Relaxed structures from a DFT study of these cases:
- an N dangling bond (backed by two Ga and one Al) with added F near the interface of Si3N4 on the polar faces of Al0.25Ga0.75N
- an N dangling bond (backed by two Ga and one Al) near the interface of Si3N4 on the polar faces of Al0.25Ga0.75N

They can include metastable forms and reference structures, such as a clean host or a free molecule. Learned potentials proposed many of the starting structures, and made any amorphous part.

A periodic cell (Al20FGa55H20N146Si50), relaxed in HSE06:
292
Lattice="11.4786 0 0 -0.4415 11.4701 0 -0.3003 -0.2072 23.7841" pbc="T T T"
H 7.264 10.328 0.006
N 10.196 1.205 0.471
N 0.038 6.634 0.534
N 9.173 4.411 0.675
N 6.988 1.981 0.806
N 3.829 2.716 0.829
N 0.748 3.522 0.835
N 6.085 5.026 0.762
N 10.554 9.682 0.823
N 4.304 11.07 0.766
N 8.296 7.372 0.908
N 2.117 8.901 0.853
N 1.631 0.416 0.959
N 3.087 5.797 0.976
N 5.203 8.038 1.008
N 7.461 10.424 0.992
Ga 8.742 2.5 1.238
Ga 10.135 7.857 1.327
Al 9.244 10.974 1.308
Ga 6.531 0.276 1.423
Ga 3.359 0.897 1.428
Al 0.399 1.679 1.354
Ga 5.683 3.189 1.396
Ga 10.95 4.873 1.392
Ga 7.829 5.571 1.438
Ga 1.783 7.05 1.379
Al 0.827 10.191 1.422
Ga 2.568 4.084 1.461
Al 4.748 6.223 1.481
Ga 7.004 8.642 1.538
Ga 3.858 9.366 1.542
N 9.216 10.936 3.229
N 0.351 1.756 3.272
N 8.787 2.516 3.251
N 10.959 4.847 3.306
N 10.092 7.841 3.289
N 0.852 10.075 3.33
N 6.519 0.205 3.371
N 3.488 0.955 3.379
N 5.655 3.322 3.357
N 2.568 4.051 3.409
N 7.82 5.547 3.364
N 4.82 6.325 3.389
N 1.726 7.115 3.377
N 6.935 8.612 3.444
N 3.884 9.329 3.453
Ga 1.681 0.447 3.914
Ga 10.091 1.241 3.938
Ga 6.994 2.014 3.925
Ga 9.198 4.286 3.949
Al 3.029 5.826 3.926
Ga 10.536 9.648 3.928
Ga 3.897 2.754 3.99
Ga 0.795 3.519 3.966
Al 6.087 5.051 3.982
Ga -0.043 6.607 3.992
Ga 8.323 7.339 3.976
Al 5.207 8.078 4.026
Al 2.123 8.854 4.012
Ga 7.445 10.436 3.969
Ga 4.339 11.154 4.048
N 1.689 0.46 5.89
N 10.091 1.225 5.891
N 6.983 1.957 5.899
N 3.89 2.749 5.931
N 0.768 3.543 5.92
N 9.247 4.299 5.899
N 6.103 5.04 5.864
N 2.992 5.841 5.852
N -0.039 6.558 5.942
N 8.328 7.36 5.911
N 5.188 8.127 5.9
N 2.155 8.851 5.908
N 10.528 9.65 5.88
N 7.416 10.453 5.92
N 4.363 11.131 5.994
Al 6.544 0.213 6.535
Ga 8.757 2.497 6.511
Ga 5.664 3.255 6.535
Ga 2.563 4.049 6.523
Al 10.977 4.8 6.524
Ga 7.87 5.556 6.499
Ga 4.768 6.317 6.519
Al 1.715 7.091 6.495
Ga 10.107 7.873 6.533
Ga 6.972 8.643 6.509
Al 3.888 9.364 6.527
Ga 9.205 10.915 6.543
Ga 3.446 0.965 6.568
Ga 0.379 1.736 6.556
Ga 0.823 10.147 6.55
N 6.534 0.214 8.437
N 10.988 4.788 8.419
N 7.824 5.551 8.433
N 1.722 7.093 8.383
N 3.918 9.327 8.416
N 3.419 0.999 8.528
N 0.413 1.698 8.526
N 8.754 2.5 8.453
N 5.628 3.281 8.491
N 2.607 4.005 8.483
N 4.823 6.313 8.476
N 10.101 7.909 8.474
N 6.942 8.624 8.45
N 0.841 10.189 8.521
N 9.207 10.912 8.494
Ga 9.195 4.308 9.029
Ga -0.043 6.601 9.026
Ga 8.31 7.357 9.018
Al 5.219 8.087 9.03
Ga 10.084 1.234 9.108
Ga 6.978 1.998 9.093
Al 3.894 2.756 9.104
Ga 0.839 3.513 9.131
Al 6.103 5.03 9.052
Ga 3.017 5.812 9.092
Ga 2.15 8.855 9.11
Ga 7.424 10.407 9.087
Ga 4.307 11.132 9.066
Al 1.713 0.452 9.168
Ga 10.555 9.692 9.192
N 6.126 4.998 10.945
N -0.021 6.639 10.949
N 8.34 7.378 10.924
N 5.209 8.082 10.917
N 3.9 2.763 11.003
N 9.193 4.311 10.952
N 2.962 5.84 11.037
N 7.428 10.409 11.049
N 4.263 11.045 11.005
N 1.683 0.449 11.089
N 10.065 1.293 11.05
N 7.036 1.979 11.062
N 0.817 3.495 11.127
N 2.175 8.804 11.076
N 10.554 9.752 11.209
Ga 10.966 4.863 11.527
Ga 6.462 0.166 11.592
Al 0.35 1.706 11.646
Al 8.784 2.577 11.577
Ga 5.666 3.227 11.63
Ga 7.858 5.617 11.583
Ga 4.78 6.269 11.558
Ga 10.095 7.897 11.603
Ga 6.981 8.593 11.565
Al 3.924 9.262 11.601
Ga 3.472 0.964 11.705
Al 1.666 7.07 11.676
Ga 2.602 4.056 11.783
Ga 9.129 11.026 11.756
Ga 0.94 10.115 11.866
H 0.233 1.506 13.224
H 3.701 1.117 13.286
N 6.097 0.027 13.425
N 8.944 2.945 13.382
N 6.976 8.272 13.45
N 10.796 5.197 13.453
N 8.076 5.764 13.495
N 5.009 6.101 13.454
N 1.387 7.155 13.547
N 9.986 7.809 13.494
N 4.054 8.685 13.553
N 5.571 3.138 13.732
N 2.948 4.28 13.658
N 9.022 0.004 13.806
N 1.571 9.831 13.812
H 6.541 3.394 13.944
H -0.018 4.533 13.877
Si 9.153 4.563 13.93
H 4.26 9.617 13.945
Si 8.391 7.406 14.006
Si 5.485 7.611 14.041
Si -0.219 6.838 14.114
Si 4.548 4.652 14.215
H 0.452 2.651 14.307
Si 2.379 8.345 14.313
H 9.32 10.982 14.358
Si 5.614 1.355 14.457
Si 6.957 11.196 14.487
Si 8.845 1.727 14.567
N 0.556 3.392 15.01
Si 2.175 3.909 15.126
Si 0.901 10.607 15.108
N 7.267 1.391 15.15
N 1.532 0.809 15.376
N 10.677 10.657 15.528
N 9.206 4.317 15.596
N 3.372 2.748 15.705
N 8.461 7.854 15.711
N 4.663 0.479 15.768
N 10.105 1.841 15.765
N 5.686 7.656 15.751
N 6.587 10.18 15.782
N 4.699 4.841 15.946
N -0.389 6.79 15.865
Si 10.619 3.462 16.026
N 2.806 8.049 16.004
Si -0.091 0.813 16.133
Si 3.027 1.188 16.142
H 9.042 5.107 16.204
N 1.945 5.258 16.253
Si 7.033 8.591 16.285
Si 9.803 7.585 16.747
Si 4.372 7.934 16.744
N 1.285 10.026 16.744
Si 4.533 3.352 16.84
Si 5.27 10.871 16.773
H 6.416 2.066 16.917
Si 0.49 5.755 17.005
Si 3.437 5.401 17.056
Si -0.365 10.204 17.147
Si 2.51 9.166 17.443
N 4.242 9.581 17.37
N 11.068 4.22 17.467
N 5.691 2.368 17.572
H 6.812 6.057 17.7
N 2.591 1.367 17.785
N 10.301 8.919 17.784
N -0.141 0.32 17.856
N 9.402 6.436 17.943
N 6.849 0.127 18.022
N 4.052 6.71 17.95
N 7.085 8.774 17.998
N 3.496 4.013 18.058
H 2.037 0.629 18.191
N 0.605 6.752 18.438
H 8.751 2.15 18.522
Si 7.933 5.999 18.654
Si 7.374 10.367 18.719
Si 2.674 2.739 18.796
Si 10.066 3.898 18.907
Si 5.908 1.286 18.998
N 9.656 2.216 18.976
N 8.36 4.435 19.199
Si 10.57 6.521 19.226
N 2.11 8.851 19.179
Si 10.37 0.691 19.272
N 8.982 10.68 19.346
Si 10.112 9.305 19.484
Si 6.504 8.134 19.563
Si 4.279 6.291 19.673
N 4.979 -0.048 19.789
N 1.3 3.041 19.823
Si 1.605 7.272 19.784
N 10.935 4.988 19.934
N 3.808 2.304 19.985
N 5.428 4.908 20.018
N 2.566 5.869 20.124
N 7.501 6.871 20.101
N 4.899 7.941 20.11
N 6.397 2.486 20.215
N 9.899 7.783 20.167
N 6.648 9.763 20.159
Si 7.11 4.052 20.29
N 2.139 0.328 20.352
N -0.02 9.897 20.433
Si 1.725 10.072 20.415
Si 1.13 4.669 20.468
Si 4.896 3.373 20.605
Si 4.799 9.765 20.642
Si 3.774 0.736 20.651
Si 1.133 1.609 20.901
H -0.378 10.708 20.95
N 10.996 0.944 20.994
Si 8.693 7.39 21.317
H 0.152 8.229 21.346
N 0.697 7.37 21.398
N 3.154 9.911 21.5
Si 7.272 10.116 21.754
N 8.388 0.297 22.002
N 7.362 4.296 22.03
N 0.776 4.837 22.183
N 9.543 6.038 22.213
N 8.211 8.766 22.168
N 5.554 10.231 22.222
H 7.574 0.849 22.29
N 4.06 0.944 22.331
N 4.515 3.639 22.265
H 5.522 6.105 22.345
Si 9.82 1.265 22.368
N 1.669 2.304 22.393
N 10.118 3.041 22.382
Si -0.168 6.245 22.489
Si 8.963 4.407 22.682
Si 5.776 4.738 22.783
Si 4.061 10.835 22.795
Si 3.422 2.417 22.888
Si 0.372 3.355 22.893
F 4.745 7.851 23.366
H 1.91 8.683 23.619
H 10.204 9.456 23.585
H 7.944 7.323 23.682

A periodic cell (Al20FGa55H20N146Si50, charge -1, net moment 1 μB), relaxed in HSE06:
292
Lattice="11.4786 0 0 -0.4415 11.4701 0 -0.3003 -0.2072 23.7841" pbc="T T T"
H 7.271 10.328 0.018
N 10.202 1.21 0.477
N 0.041 6.629 0.54
N 9.176 4.418 0.682
N 7.005 1.986 0.831
N 3.827 2.704 0.84
N 0.752 3.524 0.836
N 6.088 5.013 0.784
N 8.315 7.375 0.926
N 10.548 9.692 0.856
N 4.339 11.108 0.853
N 1.64 0.412 1.008
N 3.087 5.799 1
N 2.042 8.89 0.997
N 7.468 10.43 1.004
Ga 8.752 2.505 1.244
N 5.261 8.01 1.241
Ga 10.149 7.859 1.339
Al 9.241 10.984 1.321
Ga 6.527 0.281 1.438
Al 0.409 1.682 1.361
Ga 5.682 3.178 1.401
Ga 10.954 4.873 1.393
Ga 7.829 5.577 1.447
Ga 1.775 7.038 1.428
Ga 3.385 0.881 1.451
Ga 2.581 4.076 1.459
Al 4.756 6.225 1.488
Ga 3.877 9.343 1.516
Al 0.808 10.201 1.495
Ga 7.024 8.648 1.565
N 9.221 10.943 3.247
N 0.352 1.763 3.285
N 8.795 2.52 3.265
N 10.962 4.848 3.313
N 10.102 7.841 3.307
N 6.533 0.208 3.399
N 3.49 0.958 3.413
N 5.659 3.317 3.371
N 2.571 4.047 3.418
N 7.825 5.547 3.376
N 4.819 6.305 3.421
N 1.726 7.101 3.422
N 0.84 10.087 3.393
N 6.966 8.62 3.487
N 3.881 9.33 3.484
Ga 1.684 0.458 3.931
Ga 10.096 1.246 3.948
Ga 7 2.013 3.931
Al 3.033 5.817 3.942
Ga 3.901 2.752 4
Ga 0.8 3.522 3.971
Ga 9.204 4.287 3.954
Al 6.092 5.044 3.991
Ga -0.041 6.604 4.01
Ga 8.334 7.338 3.991
Al 5.21 8.08 4.009
Al 2.131 8.855 4.022
Ga 10.529 9.649 3.953
Ga 7.453 10.444 3.988
Ga 4.343 11.144 4.049
N 1.691 0.463 5.911
N 10.096 1.225 5.906
N 6.989 1.958 5.913
N 3.894 2.749 5.946
N 0.772 3.543 5.931
N 9.253 4.297 5.909
N 6.112 5.035 5.876
N 2.996 5.835 5.871
N 8.336 7.354 5.929
N 5.195 8.122 5.902
N 2.155 8.848 5.927
N 10.525 9.648 5.904
N 7.422 10.454 5.942
N -0.038 6.554 5.962
N 4.368 11.131 6.008
Al 6.546 0.213 6.539
Ga 8.761 2.496 6.516
Ga 5.668 3.253 6.541
Ga 2.567 4.045 6.532
Al 10.981 4.797 6.532
Ga 7.875 5.552 6.505
Ga 4.775 6.316 6.516
Al 1.719 7.088 6.499
Ga 10.11 7.87 6.546
Ga 6.974 8.64 6.507
Al 3.895 9.361 6.521
Ga 3.452 0.962 6.571
Ga 0.383 1.737 6.565
Ga 0.827 10.146 6.554
Ga 9.207 10.916 6.556
N 6.538 0.213 8.446
N 10.991 4.783 8.428
N 7.828 5.547 8.441
N 1.725 7.087 8.39
N 3.923 9.323 8.416
N 3.422 0.997 8.536
N 0.415 1.697 8.537
N 8.757 2.497 8.461
N 5.63 3.278 8.5
N 2.61 4 8.493
N 4.827 6.308 8.48
N 10.105 7.906 8.487
N 6.946 8.621 8.455
N 0.844 10.187 8.529
N 9.211 10.911 8.507
Ga 9.199 4.304 9.031
Ga -0.039 6.596 9.028
Ga 8.312 7.354 9.018
Al 5.222 8.083 9.027
Ga 10.087 1.231 9.113
Ga 6.981 1.995 9.095
Al 3.897 2.752 9.109
Ga 0.843 3.51 9.137
Al 6.106 5.027 9.053
Ga 3.022 5.808 9.092
Ga 2.155 8.852 9.105
Ga 7.426 10.403 9.088
Ga 4.309 11.127 9.063
Al 1.716 0.449 9.171
Ga 10.559 9.69 9.196
N 6.128 4.993 10.946
N 8.343 7.373 10.925
N 5.211 8.077 10.914
N 3.902 2.76 11.008
N 9.196 4.306 10.953
N 2.965 5.834 11.039
N -0.018 6.633 10.95
N 4.264 11.04 11.004
N 1.685 0.446 11.092
N 10.068 1.289 11.055
N 7.038 1.976 11.064
N 0.82 3.49 11.132
N 2.179 8.798 11.072
N 7.43 10.404 11.05
N 10.557 9.748 11.213
Ga 10.968 4.857 11.526
Ga 6.464 0.162 11.589
Al 0.352 1.702 11.648
Al 8.786 2.573 11.575
Ga 5.669 3.223 11.632
Ga 7.861 5.612 11.579
Ga 4.782 6.264 11.556
Ga 10.099 7.892 11.6
Ga 6.982 8.588 11.56
Al 3.927 9.257 11.596
Ga 3.474 0.959 11.706
Al 1.669 7.066 11.671
Ga 2.604 4.053 11.787
Ga 9.13 11.021 11.758
Ga 0.945 10.109 11.861
H 0.233 1.504 13.226
H 3.703 1.113 13.287
N 6.096 0.023 13.419
N 8.946 2.939 13.378
N 10.799 5.188 13.45
N 6.977 8.261 13.442
N 8.078 5.756 13.49
N 5.009 6.093 13.451
N 1.388 7.151 13.54
N 9.989 7.799 13.488
N 4.059 8.68 13.543
N 5.572 3.135 13.731
N 2.945 4.279 13.662
N 9.025 -0.002 13.799
N 1.579 9.83 13.794
H 6.542 3.392 13.944
H -0.016 4.525 13.877
Si 9.155 4.556 13.926
H 4.266 9.61 13.938
Si 8.393 7.397 13.998
Si 5.487 7.603 14.035
Si -0.216 6.829 14.109
Si 4.546 4.647 14.22
H 0.454 2.652 14.307
Si 2.384 8.341 14.3
H 9.324 10.979 14.355
Si 5.615 1.35 14.454
Si 6.958 11.19 14.478
Si 8.849 1.72 14.559
N 0.558 3.39 15.012
N 7.271 1.385 15.138
Si 2.179 3.901 15.133
Si 0.905 10.615 15.084
N 1.541 0.813 15.363
N 10.681 10.663 15.501
N 9.202 4.31 15.592
N 3.384 2.745 15.698
N 5.689 7.643 15.742
N 8.463 7.842 15.697
N 4.67 0.477 15.764
N 10.107 1.836 15.753
N 6.585 10.168 15.762
N 4.699 4.837 15.947
N -0.388 6.771 15.856
Si 10.615 3.455 16.026
N 2.813 8.036 15.983
Si -0.082 0.814 16.122
Si 3.035 1.187 16.14
H 9.039 5.099 16.201
N 1.948 5.238 16.27
Si 7.035 8.582 16.271
Si 9.805 7.57 16.733
Si 4.376 7.917 16.74
N 1.286 10.023 16.706
Si 4.548 3.342 16.839
Si 5.279 10.866 16.769
H 6.449 2.074 16.886
Si 0.484 5.735 17.006
Si 3.441 5.377 17.076
Si -0.363 10.199 17.12
Si 2.504 9.15 17.397
N 4.242 9.572 17.351
N 5.734 2.384 17.549
N 11.056 4.21 17.466
H 6.803 6.046 17.698
N -0.138 0.314 17.833
N 2.612 1.371 17.778
N 10.302 8.911 17.753
N 9.395 6.427 17.928
N 4.053 6.698 17.945
N 6.886 0.133 17.983
N 7.095 8.766 17.978
N 3.524 3.985 18.073
H 2.093 0.621 18.205
N 0.587 6.726 18.429
H 8.746 2.141 18.51
Si 7.929 5.995 18.647
Si 7.391 10.366 18.686
Si 2.712 2.711 18.839
Si 10.056 3.891 18.91
Si 5.956 1.313 18.978
N 9.654 2.209 18.957
N 2.057 8.831 19.091
N 8.354 4.438 19.206
Si 10.557 6.507 19.221
Si 10.377 0.687 19.26
N 8.991 10.677 19.314
Si 10.1 9.295 19.451
Si 6.507 8.129 19.55
N 5.043 0.022 19.731
Si 4.281 6.298 19.678
N 1.301 3.057 19.811
Si 1.591 7.27 19.76
N 10.922 4.98 19.936
N 3.787 2.256 20.064
N 5.405 4.902 20.055
N 2.559 5.878 20.109
N 7.499 6.865 20.093
N 9.889 7.779 20.147
N 4.905 7.946 20.081
N 6.676 9.762 20.125
N 6.415 2.507 20.204
N 2.092 0.359 20.264
Si 7.09 4.086 20.302
Si 1.694 10.106 20.271
N -0.034 9.895 20.375
Si 1.128 4.671 20.462
Si 4.893 3.331 20.63
Si 4.844 9.845 20.554
Si 3.762 0.593 20.691
Si 1.129 1.623 20.882
H -0.382 10.7 20.909
N 10.988 0.949 20.981
N 3.176 10.108 21.195
Si 8.693 7.391 21.313
H 0.151 8.236 21.331
N 0.691 7.373 21.38
Si 7.261 10.113 21.744
N 8.393 0.293 21.998
N 7.346 4.34 22.042
N 0.777 4.836 22.18
N 9.548 6.045 22.213
N 8.21 8.764 22.158
N 5.562 10.243 22.166
H 7.574 0.839 22.282
N 4.541 3.578 22.298
N 3.999 0.815 22.391
Si 9.818 1.267 22.361
N 1.657 2.286 22.391
N 10.11 3.046 22.383
H 5.415 6.121 22.431
Si -0.162 6.248 22.49
Si 8.958 4.418 22.689
Si 5.75 4.733 22.808
Si 4.019 10.624 22.846
Si 3.434 2.333 22.894
Si 0.377 3.351 22.892
F 3.663 8.956 23.188
H 10.231 9.476 23.617
H 7.955 7.332 23.701
H 1.836 8.675 23.767

A periodic cell (Al20FGa55H20N146Si50, charge -2), relaxed in HSE06:
292
Lattice="11.4786 0 0 -0.4415 11.4701 0 -0.3003 -0.2072 23.7841" pbc="T T T"
H 7.285 10.3 0.027
N 10.207 1.211 0.476
N 0.044 6.631 0.542
N 9.176 4.424 0.688
N 7.008 1.988 0.833
N 3.83 2.705 0.845
N 0.755 3.526 0.839
N 6.086 5.019 0.796
N 8.316 7.38 0.937
N 10.552 9.694 0.864
N 4.348 11.118 0.856
N 1.645 0.412 1.014
N 3.1 5.804 0.996
N 2.043 8.891 1.008
N 7.475 10.427 1.01
Ga 8.75 2.51 1.253
Ga 10.145 7.861 1.349
Al 9.24 10.979 1.329
Ga 6.537 0.276 1.443
Al 0.415 1.682 1.366
Ga 5.686 3.185 1.413
Ga 10.957 4.877 1.398
Ga 1.792 7.04 1.436
Ga 3.394 0.877 1.463
Ga 2.594 4.09 1.468
Ga 7.821 5.588 1.458
Al 4.762 6.282 1.532
N 5.252 8.022 1.507
Ga 3.907 9.323 1.516
Al 0.816 10.199 1.505
Ga 6.987 8.638 1.59
N 0.354 1.762 3.289
N 8.8 2.518 3.272
N 10.964 4.845 3.319
N 10.121 7.834 3.315
N 9.232 10.952 3.252
N 6.541 0.201 3.406
N 3.489 0.966 3.421
N 5.669 3.293 3.382
N 2.562 4.036 3.426
N 7.825 5.542 3.389
N 1.735 7.095 3.435
N 0.831 10.089 3.402
N 4.79 6.207 3.478
N 7.048 8.638 3.529
N 3.838 9.375 3.509
Al 5.217 8.063 3.758
Ga 1.689 0.455 3.932
Ga 7.005 1.998 3.937
Ga 10.102 1.245 3.952
Ga 3.903 2.753 4.004
Ga 0.799 3.517 3.974
Ga 9.203 4.287 3.958
Al 6.09 5.021 4.009
Al 3.033 5.798 3.969
Ga -0.029 6.602 4.014
Ga 8.35 7.336 4.004
Al 2.13 8.86 4.029
Ga 10.527 9.648 3.955
Ga 7.467 10.441 4
Ga 4.343 11.143 4.053
N 5.196 8.116 5.82
N 1.693 0.461 5.918
N 10.1 1.221 5.914
N 6.994 1.953 5.923
N 0.773 3.536 5.939
N 9.259 4.289 5.917
N 6.125 5.018 5.896
N 2.984 5.824 5.895
N 8.348 7.339 5.947
N 2.145 8.841 5.937
N 10.525 9.644 5.912
N 3.896 2.747 5.955
N -0.038 6.547 5.97
N 7.428 10.46 5.959
N 4.373 11.137 6.018
Al 6.549 0.209 6.542
Ga 8.764 2.491 6.518
Ga 5.671 3.247 6.545
Ga 2.569 4.04 6.538
Al 10.984 4.792 6.534
Ga 7.881 5.545 6.509
Ga 4.785 6.335 6.465
Al 1.717 7.084 6.503
Ga 10.111 7.865 6.549
Ga 6.951 8.627 6.455
Al 3.912 9.342 6.47
Ga 3.456 0.957 6.57
Ga 0.385 1.732 6.566
Ga 0.829 10.141 6.552
Ga 9.207 10.911 6.559
N 10.993 4.779 8.434
N 7.832 5.541 8.449
N 1.724 7.083 8.397
N 6.945 8.615 8.434
N 3.928 9.316 8.393
N 6.54 0.211 8.452
N 3.423 0.993 8.541
N 0.417 1.694 8.544
N 8.76 2.493 8.467
N 5.631 3.271 8.509
N 2.611 3.994 8.502
N 4.83 6.306 8.462
N 10.109 7.903 8.494
N 0.846 10.186 8.534
N 9.215 10.908 8.514
Ga 9.2 4.301 9.031
Al 6.103 5.027 9.04
Ga -0.038 6.593 9.028
Ga 8.308 7.355 9.003
Al 5.224 8.078 9.004
Ga 4.31 11.116 9.046
Ga 10.089 1.227 9.113
Ga 6.982 1.99 9.094
Al 3.899 2.746 9.109
Ga 0.845 3.507 9.137
Ga 3.031 5.808 9.077
Ga 2.163 8.85 9.089
Ga 7.425 10.392 9.071
Al 1.719 0.446 9.169
Ga 10.563 9.686 9.192
N 6.128 4.993 10.94
N 8.342 7.372 10.918
N 5.212 8.074 10.902
N 3.903 2.756 11.011
N 9.197 4.304 10.956
N 2.966 5.833 11.033
N -0.019 6.63 10.952
N 7.431 10.4 11.044
N 4.264 11.035 10.997
N 1.688 0.446 11.096
N 10.069 1.287 11.058
N 7.039 1.973 11.068
N 0.82 3.488 11.136
N 2.18 8.797 11.066
N 10.559 9.746 11.214
Ga 10.969 4.855 11.524
Ga 4.783 6.264 11.545
Ga 6.98 8.584 11.55
Ga 6.464 0.157 11.579
Al 0.354 1.7 11.648
Al 8.787 2.57 11.574
Ga 5.671 3.224 11.625
Ga 7.861 5.611 11.569
Ga 10.097 7.89 11.593
Al 3.928 9.253 11.583
Ga 3.48 0.954 11.7
Al 1.67 7.064 11.662
Ga 9.13 11.016 11.747
Ga 2.605 4.053 11.781
Ga 0.946 10.107 11.854
H 0.234 1.506 13.227
H 3.723 1.113 13.285
N 6.094 0.02 13.413
N 8.946 2.939 13.377
N 10.797 5.189 13.45
N 5.007 6.094 13.445
N 6.975 8.261 13.436
N 8.076 5.756 13.485
N 1.386 7.153 13.535
N 9.987 7.799 13.484
N 4.058 8.679 13.536
N 5.569 3.137 13.728
N 2.941 4.281 13.659
N 9.021 -0.002 13.798
N 1.579 9.831 13.792
H 6.538 3.393 13.944
H -0.019 4.526 13.877
Si 9.153 4.557 13.922
H 4.266 9.611 13.927
Si 8.391 7.397 13.992
Si 5.485 7.603 14.029
Si -0.218 6.83 14.105
Si 4.542 4.649 14.214
H 0.451 2.652 14.306
Si 2.383 8.342 14.294
Si 5.607 1.349 14.444
H 9.321 10.979 14.352
Si 6.954 11.191 14.474
Si 8.845 1.718 14.556
N 0.555 3.389 15.011
N 7.265 1.387 15.131
Si 2.176 3.903 15.13
Si 0.904 10.616 15.081
N 1.539 0.814 15.36
N 10.68 10.665 15.498
N 9.197 4.31 15.588
N 3.382 2.746 15.694
N 5.688 7.645 15.737
N 8.46 7.844 15.693
N 4.667 0.479 15.761
N 10.104 1.836 15.75
N 6.582 10.17 15.759
N 4.694 4.84 15.942
N -0.391 6.772 15.852
Si 10.61 3.455 16.024
N 2.811 8.037 15.977
Si -0.085 0.815 16.12
Si 3.033 1.19 16.138
H 9.035 5.099 16.199
N 1.943 5.24 16.266
Si 7.033 8.585 16.269
Si 9.802 7.572 16.731
Si 4.375 7.918 16.737
N 1.284 10.023 16.702
Si 4.545 3.346 16.835
Si 5.277 10.87 16.768
H 6.445 2.076 16.878
Si 0.479 5.736 17.003
Si 3.437 5.38 17.073
Si -0.365 10.202 17.119
N 4.239 9.574 17.345
Si 2.501 9.149 17.393
N 5.734 2.389 17.542
N 11.051 4.212 17.462
H 6.803 6.052 17.695
N 10.298 8.914 17.748
N -0.14 0.317 17.831
N 2.607 1.377 17.774
N 9.392 6.429 17.925
N 4.05 6.7 17.94
N 6.886 0.14 17.977
N 7.092 8.771 17.976
N 3.52 3.987 18.066
H 2.092 0.627 18.206
N 0.583 6.727 18.424
H 8.734 2.144 18.529
Si 7.926 5.999 18.647
Si 7.388 10.371 18.685
Si 2.711 2.715 18.84
Si 10.051 3.894 18.91
Si 5.956 1.325 18.976
N 9.653 2.211 18.953
N 2.048 8.83 19.081
N 8.351 4.442 19.205
Si 10.555 6.509 19.22
Si 10.376 0.691 19.263
N 8.988 10.681 19.308
Si 10.095 9.298 19.448
Si 6.504 8.134 19.552
N 5.047 0.035 19.723
Si 4.28 6.3 19.678
N 1.3 3.062 19.808
Si 1.587 7.272 19.758
N 10.92 4.982 19.932
N 5.402 4.904 20.047
N 3.791 2.26 20.058
N 2.557 5.88 20.104
N 7.499 6.869 20.092
N 9.886 7.782 20.142
N 4.902 7.947 20.076
N 6.674 9.768 20.123
N 6.417 2.515 20.201
N 2.086 0.368 20.253
Si 7.088 4.095 20.309
Si 1.691 10.114 20.257
N -0.037 9.9 20.364
Si 1.125 4.674 20.464
Si 4.892 3.335 20.634
Si 4.842 9.858 20.552
Si 3.759 0.59 20.686
Si 1.126 1.628 20.883
H -0.384 10.703 20.902
N 10.985 0.953 20.98
N 3.175 10.125 21.163
Si 8.693 7.394 21.316
H 0.149 8.237 21.327
N 0.687 7.373 21.374
Si 7.256 10.121 21.747
N 8.39 0.301 21.997
N 7.344 4.346 22.046
N 8.213 8.775 22.145
N 0.774 4.839 22.178
N 9.549 6.048 22.21
N 5.555 10.249 22.159
H 7.575 0.839 22.308
N 4.541 3.579 22.299
N 3.991 0.817 22.385
Si 9.816 1.271 22.373
N 1.656 2.29 22.389
N 10.11 3.05 22.384
H 5.413 6.118 22.426
Si -0.161 6.251 22.5
Si 8.955 4.422 22.698
Si 5.744 4.739 22.828
Si 3.435 2.335 22.903
Si 0.377 3.354 22.898
Si 4.019 10.635 22.859
F 3.611 9.003 23.168
H 10.238 9.478 23.626
H 7.944 7.331 23.714
H 1.834 8.676 23.779
